Simulation summary

Q: What does DFT (r2SCAN) give for Hf₅In₆Zr (Immm)?
A: The colour parameter L* is 75, the a* value is 1, the CIELAB b* (+ yellow, − blue) is 3 and the C* is 3.

Task: estimate the DFT (r2SCAN) result for Al₂Au₃Sr (Cmcm).
Answer: Sr 4d PDOS at EF (states/eV/Sr atom) 0.57, Au 5d PDOS at EF (states/eV/Au atom) 0.084 and Al 3p PDOS at EF (states/eV/Al atom) 0.45

Q: What does r²SCAN+rVV10 shifted to the HSE06 gap give for Br₇Na₂RbSn₂ (Imm2)?
A: The calculated blueshift of the absorption onset from the bandgap is 0.00 eV, the optical absorption edge at 10 μm⁻¹ (direct transitions only) is 2.33 eV, the coefficient of direct absorption for 589 nm light is 7.0 per μm and the ideal solar conversion efficiency of a 0.5 micron thick PV cell without phonon-assisted absorption is 30.8 %.

Task: estimate the DFT (r2SCAN) result for KO₇P₂Y (P2₁/c).
Answer: elastic stiffness constant C44 13.5 GPa, elastic stiffness constant C55 14.4 GPa, elastic stiffness constant C66 51.6 GPa, elastic stiffness constant C15 7.1 GPa, elastic stiffness constant C25 4.4 GPa and elastic stiffness constant C35 -11.0 GPa

Q: What does DFT (r2SCAN) give for BaRh4Ge6 (I-42m)?
A: The imaginary part of the interband dielectric function at 3 eV is 18 and the imaginary part of the interband dielectric function at 5 eV is 9.1.

Q: What does r²SCAN+U shifted to the HSE06 gap give for Li2MgNiF6 (R3)?
A: The static refractive index n(0) is 1.44, the clamped-ion dielectric permittivity ε(∞) is 2.06, the n at 589 nm is 1.44, the static electronic birefringence is 0.002, the birefringence at a wavelength of 589 nm is 0.002 and the Abbe number (νd) is 97.

Task: estimate the r²SCAN with spin–orbit coupling result for B8 MgTe.
Answer: valence-band spin splitting Δv 0.00 meV, VB spin-splitting coefficient α 0.00 eV Å, spin-orbit-induced spin splitting in the conduction band 0.00 meV and SOC-induced spin-splitting parameter α (conduction band) 0.00 eV Å

Q: What does hybrid DFT (HSE06) give for MgMnSe₂ (R3̄m)?
A: The calculated lowest direct bandgap is 2.46 eV.

Task: estimate the DFT (r2SCAN) result for Pt₃TaTi₂ (Imma).
Answer: mean atoms-in-molecules (AIM) charge on Ti 1.41 e, mean atoms-in-molecules (AIM) charge on Ta 1.13 e and mean atoms-in-molecules (AIM) charge on Pt -1.31 e

Q: What does DFT (r2SCAN) give for PdZnZr₂ (P4/mmm)?
A: The mean atoms-in-molecules (AIM) charge on Zr is 1.29 e, the mean atoms-in-molecules (AIM) charge on Pd is -1.56 e and the mean atoms-in-molecules (AIM) charge on Zn is -1.03 e.

Q: What does r²SCAN+rVV10 give for KLiTe₃Th (P2₁/m)?
A: The mean atoms-in-molecules (AIM) charge on K is 0.82 e, the mean atoms-in-molecules (AIM) charge on Li is 0.87 e, the mean atoms-in-molecules (AIM) charge on Th is 2.05 e and the mean atoms-in-molecules (AIM) charge on Te is -1.25 e.

Q: What does hybrid DFT (HSE06) give for F₉Hg₂K₃Li (P3̄m1)?
A: The calculated Eg is 0.00 eV.

Task: estimate the DFT (r2SCAN) result for AlGa₂Sc₂ (Fdd2).
Answer: real dielectric function ε1(633 nm) -4.8 and ε″(633 nm) 17

Q: What does r²SCAN+rVV10 give for Bi₄Cu₂LaY (P4mm)?
A: The occupation n_5d per La atom is 2.3, the normalized first moment of the occupied La 5d projected density of states about EF is -2.56 eV, the occupation n_4f per La atom is 0.2, the normalized first moment of the occupied La 4f projected density of states about EF is -1.55 eV, the occupation n_4d per Y atom is 2.1 and the occupation n_3d per Cu atom is 9.8.

Q: What does DFT (r2SCAN) give for Fe₈SnTi₃ (R3m)?
A: The bulk modulus B0 is 139 GPa.

Q: What does r²SCAN+rVV10 shifted to the HSE06 gap give for InCmCl₆ (C2)?
A: The optical absorption edge at 1 μm⁻¹ (direct transitions only) is 4.87 eV, the calculated blueshift of the absorption onset from the bandgap is 0.24 eV, the optical absorption edge at 10 μm⁻¹ (direct transitions only) is 5.33 eV, the coefficient of direct absorption for 589 nm light is 0.00 per μm and the ideal solar conversion efficiency of a 0.5 micron thick PV cell without phonon-assisted absorption is 0.0 %.